- AsTeCl (space group C2/m): r²SCAN+rVV10 hole effective mass in the heaviest direction 2.72 m₀, energy separation between the highest and second-highest valence bands at the VBM k-point 1.33 eV, smallest vertical gap to the next band up among states near the conduction band edge 1.34 eV, minimum VB1–VB2 splitting over states near the VBM 1.05 eV, mean effective mass m* of the heavier charge carrier 0.52 m₀, contrast between electron and hole directions 13.4
- In$_2$S$_3$ (space group P$\bar{3}$m1): r²SCAN (remark: or more) hole effective mass in the heaviest direction 50 m₀
- InSiHS (space group P2$_1$/m): r²SCAN+rVV10 hole effective mass in the heaviest direction 2.34 m₀, energy separation between the highest and second-highest valence bands at the VBM k-point 0.17 eV, smallest vertical gap to the next band up among states near the conduction band edge 0.91 eV, minimum VB1–VB2 splitting over states near the VBM 0.09 eV, abs(E$_c$↑ − E$_c$↓) 0.00 eV, magnitude of the exchange splitting of the valence band edge 0.00 eV
- LiBeScN2 (space group P3m1): r²SCAN hole effective mass in the heaviest direction 1.11 m₀, energy separation between the highest and second-highest valence bands at the VBM k-point 0.00 eV, smallest vertical gap to the next band up among states near the conduction band edge 2.77 eV, minimum VB1–VB2 splitting over states near the VBM 0.00 eV